First-principles data

Within PBEsol, Ba2ZnO2I2 (space group C2/m) is found to have a minimum optical phonon frequency ω_min at the Γ point (imaginary modes negative) of 51.43 cm⁻¹, a mean high-frequency relative permittivity of 4.470, a mean κ_lat (T = 300 K) of 1.358 W m-1 K-1, an average lattice thermal conductivity of the isotopically pure crystal at 300 K of 1.362 W m-1 K-1 and a long-wavelength index of refraction (isotropic average) of 2.114.